Q: What does DFT (r2SCAN) give for KNaYScS4 in P2/m?
A: The hole effective mass (harmonic mean over directions) is 0.554 m₀.

Task: estimate the DFT (r2SCAN) result for Ba2PtO4 in Pbam.
Answer: hole effective mass (harmonic mean over directions) 2.583 m₀

Task: estimate the DFT (r2SCAN) result for K2PBr5 in I4mm.
Answer: hole effective mass (harmonic mean over directions) 2.174 m₀

Q: What does DFT (r2SCAN) give for LuAuO2 in P63/mmc?
A: The hole effective mass (harmonic mean over directions) is 0.708 m₀.

Task: estimate the DFT (r2SCAN) result for MgZn5S6 in Pmm2.
Answer: hole effective mass (harmonic mean over directions) 0.452 m₀

Task: estimate the r²SCAN+rVV10 result for CdZn3S3Te in P3m1.
Answer: hole effective mass (harmonic mean over directions) 0.313 m₀

Task: estimate the HISS result for CsNaPdO2 in C2/m (remark: doubtful).
Answer: hole effective mass (harmonic mean over directions) 2.612 m₀

Q: What does DFT (r2SCAN) give for Cs2SCl4Br2 in I4/mmm?
A: The hole effective mass (harmonic mean over directions) is 1.994 m₀.